When wurtzite ZnS (starting prototype: wurtzite) is calculated with DFT-PBE, the energy relative to the P63mc (form 1) structure is 2.16 meV/atom.
We ran PET-OMat-S (machine-learned potential) on HfTa$_{4}$W$_{2}$C$_{7}$ [R3m, no. 160] and found that its volume is 11 Å³ per atom.